Simulation summary

When the (001) surface of orthorhombic WPt<sub>2</sub> (Cmcm, No. 63) (film 4.5 angstroms in thickness) is calculated with r2SCAN+SOC, the E<sub>vac</sub> − E<sub>F</sub> is 5.19 eV.